First-principles data

w-AlN, Ag at the Al position, charge 0, spin 1, about C1 symmetry, nucleus: Ag with 4 N at 2.12 to 2.17 Å, part of the defect, 2.17 Å from the atom with the most spin by HSE06 (remark: transition-metal guests' couplings missed their lab check; the orbital term is left out, and may be large) => anisotropic ¹⁰⁷Ag hyperfine constant b (A_∥ = a + 2b) 6.63 MHz
Ti(CH3)Cl3* + SiH3* → Ti(CH3)Cl2* + SiH3Cl* on Ti5Si3(0001) (Si/Ti termination) by rev-vdW-DF2 (remark: this method missed its lab check; the program warned about an electronic state; a lower minimum lies just before the saddle; no saddle was found on the path) => energy barrier of the proposed pathway from the isolated adsorbed reactants 1.15 eV
hydroxylated m-ZrO2(-111) slab with 4.5 bridge-bonded OH per nm² of surface, surface Zr atom (bonded to 7 O, and to O of the adsorbate; 1.7 Å below the adsorbate-free surface's top heavy atom) beside adsorbed atomic O, coverage = 0.75/nm2 by r²SCAN ΔSCF on r²SCAN+rVV10 geometries (remark: its lab check passed, but had no case like this; its calibration, in a metal, may not carry over; a bond of the surface opens; less sure for a transition metal in a compound) => E_B(Zr 3d5/2) (adsorbate-free surface E_vac = 0, calibrated to one experimental line) 186.29 eV
β-Si3N4(0001) with 6.0 NH2 and 6.0 NH per nm², reaction N-H* + TiF4 → N-TiF3* + HF (first ligand exchange), 1.50 nm² cell by HSE06-D3(BJ)//r²SCAN+rVV10 with a ωB97M-V cluster correction (remark: r2SCAN+rVV10 missed its lab check on barriers) => barrier height ΔE‡ referenced to the adsorbed reactant state 1.44 eV, barrier height measured from the separated reactants 0.19 eV, reverse energy barrier from the product state before desorption 0.00 eV, overall energy barrier including desorption (largest rise from any state to a subsequent one) 1.54 eV
cubic Y2O3 (space group #206), Si at the Y position, charge 0, spin 1/2, on the Y site with 6 O at a mean 2.28 Å, about C1 symmetry, nucleus: O with 4 Y at 2.21 to 2.30 Å, 4.17 Å from the atom with the most spin by HSE06 (remark: this charge is never the stable one) => isotropic hyperfine interaction with the oxygen-17 nucleus -13.8 MHz, anisotropic ¹⁷O hyperfine coupling constant b (A∥ = a + 2b) -2.48 MHz, atomic spin population (Voronoi partitioning) 0.058 electrons, PAW-sphere s spin population of the atom 0.002 electrons, PAW-sphere p spin population of the atom 0.009 electrons
reaction Si3H8* → SiH3SiH2* + SiH3* on Si-terminated IrSi(011) (axes b < a < c) precovered with 8.9 Cl per nm², periodic surface cell of 1.57 square nanometres by r²SCAN+rVV10//rev-vdW-DF2 (remark: not checked against measurements) => reaction energy for separately adsorbed reactants and products -2.72 eV
Cl adsorbed on clean Ta(110), coverage 13.0 nm⁻², removal of one surface atom as TaCl3(g), in-plane supercell area: 0.92 nm2 by rev-vdW-DF2//r²SCAN+rVV10 (remark: not checked against measurements; an upper bound) => E_rem, lowest value among the sites found, any ligands sourced from the surface 2.38 eV
a-InZnO (In:Zn = 1:2), Zn atom (bonded to 4 O; 2.35 Å from the defect) at interstitial H (charge -1; as a hydroxyl; nearest metals Zn at 2.2 Å, Zn at 2.4 Å, Zn at 2.5 Å, In at 2.7 Å and In at 2.7 Å) by LAK on r²SCAN geometries (remark: such values missed their lab check; a learned potential made the glass; metals trap two of the electrons, and in HSE06 such forms are almost never as stable as charge +1; includes a lasting rearrangement of the glass) => C_Q(⁶⁷Zn) -10.3 MHz
gas-phase dissociative ionization e⁻ + Ti(OMe)4(AsH3) → Ti(OMe)4⁺ + AsH3 + 2 e⁻ by ωB97M-V//ωB97X-D3(BJ) (remark: not checked against measurements) => thermochemical onset at 0 K 8.97 eV
GaP (F-43m) with C on 3.12% of the P sites (7.7×10²⁰ cm⁻³), periodic array of neutral dopants, at the undoped r2SCAN lattice, no spin-orbit coupling by r²SCAN (remark: not checked against measurements) => doped-to-undoped band velocity ratio at the Fermi surface, corrected for supercell band folding 0.98, unfolded-band spectral weight at k_F 98 %, C-projected weight of the band at E_F 2.1 %, percentage contribution of the replaced atom to the undoped band at the Fermi level 2.3 %
AlHF2* → AlF2* + H* on Al/Ru-terminated RuAl(110) by harmonic transition-state theory on RPBE//rev-vdW-DF2 => log10(k_1/s⁻¹), forward step, T = 200 °C 11.5, log10(k_1/s⁻¹), forward step, T = 300 °C 11.8, log10(k_1/s⁻¹), forward step, T = 400 °C 12.1, log10 of the reactive uptake coefficient per gas-surface collision at T = 300 °C 0.0
HfO2 (space group #29), C at the O position neighboring Si at the Hf position, charge +4, at a 4-fold site of O, C1 symmetry, local vibrational mode: the 4th highest of 5 by r²SCAN (remark: its lab check passed, but had no case like this) => harmonic isotopic shift Δν relative to ¹²C on ¹³C labeling of the defect's C atom -2.6 cm⁻¹, harmonic vibrational frequency shift on substituting ³⁰Si for the defect's ²⁸Si -6.8 cm⁻¹
O vacancy with added H and F near the interface of GeO2 on Ge(001), 0.4 Å deep in a-GeO2, measured from interface 1 by r²SCAN (remark: one site in one model; not checked against measurements) => E_b (>0 bound, free-atom H and F reference), q = +2 conserved 7.77 eV, E_b (>0 bound, free-atom H and F reference), q = +1 conserved 6.68 eV, E_b (>0 bound, free-atom H and F reference), q = 0 conserved 7.26 eV, binding energy (positive if bound) relative to a free H atom and a free F atom (Fermi level at the VBM of Ge) 7.26 eV, binding energy (positive if bound) relative to a free H atom and a free F atom (Fermi level at mid-gap of Ge) 7.26 eV, binding energy (positive if bound) relative to a free H atom and a free F atom (Fermi level at the CBM of Ge) 7.26 eV
SiH2I2* dissociation to SiHI2* + H* on the (111) face of Si-terminated NiSi2 carrying 5.2 CH2CHCH2 per nm², periodic surface cell of 1.15 square nanometres by harmonic transition-state theory on optB88-vdW//rev-vdW-DF2 (remark: the same calculation in rev-vdW-DF2 missed its lab check on clean surfaces' barriers; the layer has a lower arrangement that the search missed; the surface itself rearranges; the search may have missed a lower arrangement of the layer; the barrier may be too low, as DFT didn't follow the whole path) => log10 γ (reaction probability per gas-phase collision with the surface, no blocking by the layer, 300 °C) -8.9
Ge-I, Fe interstitial, at the measured lattice, charge +1, spin 3/2, about C3v symmetry, nucleus: Ge with 4 Ge at 2.44 to 2.45 Å, 4.75 Å from the atom with the most spin, mean of 3 alike by PBEsol on HSE06 geometries => atomic spin population (Voronoi partitioning) 0.009 electrons
amorphous In-Ga-Zn oxide (In:Ga:Zn = 1:3:6), Ga atom (with a share of the trapped electrons; neighbours O at 1.94, 1.94 and 2.08 Å; nearest metal Ga at 2.37 Å; 0.96 Å from the defect) at an O vacancy (charge 0; the missing O was bonded to 2 Ga and 1 Zn; nearest metals Ga at 1.0 Å, Ga at 2.0 Å, Zn at 2.4 Å, Zn at 3.1 Å and Zn at 3.6 Å) by LAK on r²SCAN geometries (remark: such values missed their lab check; a learned potential made the glass) => ⁷¹Ga NMR quadrupolar coupling parameter C_Q 27.7 MHz, EFG asymmetry parameter η 0.73
the reaction CF3CO* → CF2CO* + F* on Rh(100) by optB88-vdW//rev-vdW-DF2 (remark: the same calculation in rev-vdW-DF2 missed its lab check) => activation energy (E_a) relative to the adsorbed reactant state 1.08 eV
SiBrI2 adsorbed on Sc/Si-terminated ScSi(010) (axes c < a < b) by rev-vdW-DF2 (remark: this method missed its lab check; some starts fell apart, so it may be short-lived) => formation energy relative to HBr(g), SiH4(g), HI(g) and H2(g) -5.04 eV
TiN (space group Fm-3m), randomly placed Ta atoms on Ti sites, 12.0 per 100 lattice sites, or 24% of the Ti sites by PBEsol => typical Ta–Ta NN distance 3.02 Å, typical d_NN(Ta→Ti) 2.99 Å, typical d_NN(Ta→N) 2.13 Å, typical Ti–Ti NN distance 2.96 Å, typical d_NN(Ti→N) 2.09 Å, typical N–N NN distance 2.97 Å
Zr diffusion along the coincidence-site-lattice interface between Cu(111) and Al-terminated α-Al2O3(0001), near-coincidence 13:4 cell, rotated through 13.9°, Al2O3 layer under -4.2% and -4.2% in-plane strain by r²SCAN (remark: this method missed its lab check; an idealized interface; the cell's two interfaces act on each other across the thin layer) => diffusion barrier of the Zr_CuV_Cu pair along [-101] 2.87 eV, diffusion barrier of the Zr_CuV_Cu pair along [1-21] 2.87 eV
the aqueous cleavage of the Si-Ge bond of Si(GeH3)(SiH3)(OH)-GeH3 (a cluster model of SiGe) by water, 3 further explicit waters, in pure water, direct path with no adduct by PBE0-D3(BJ)/SMD//B3LYP-D4 (remark: this method missed its lab check; ωB97M-V's barriers for Ge and SiGe are far above those from measured etch rates) => Gibbs free energy barrier at 25 °C (largest rise from the reactants or any preceding minimum) 83.7 kJ/mol, base-10 logarithm of the per-bond Eyring rate (s⁻¹) in neat water at 25 °C -1.9
fluorinated rutile SnO2(110), with 9.3 F per nm², reaction Sn* + 4 F* + THF(g) → Sn vacancy + SnF4(THF)(g) at a top Sn atom (originally bonded to 5 O and 1 F), 1.29 nm² cell by rev-vdW-DF2//r²SCAN+rVV10 (remark: not checked against measurements; sensitive to the slab's thickness) => energy change of the overall reaction per etched atom 3.71 eV
ordered Hf0.5Zr0.5O2 (space group #7), Al at the Hf position neighboring Y at the Zr position, polar orthorhombic phase, Hf and Zr in alternate (001) planes, charge -1, spin 1/2, about C1 symmetry, nucleus: O with 1 Al at 1.93 Å, 1 Hf at 2.37 Å and 1 Y at 2.45 Å, with the most spin by HSE06 (remark: this charge is never the stable one) => ¹⁷O principal hyperfine coupling constant (smallest in magnitude) 72.9 MHz, principal component of A(¹⁷O) with the second-largest magnitude 74.1 MHz, largest-magnitude principal value of the ¹⁷O hyperfine tensor -294 MHz, core-polarisation term of the isotropic ¹⁷O HFCC 105 MHz
reaction SiH2Cl2* → SiH2Cl* + Cl* on Si-terminated MnP-type RhSi(011) (axes b < a < c) precovered with 8.8 Cl per nm², periodic surface cell of 1.58 square nanometres by RPBE//rev-vdW-DF2 (remark: the layer rearranges into a higher form than its reference, and a lower one may exist; an adsorbed state may be short-lived) => activation energy of the reverse reaction from the separately adsorbed products 1.15 eV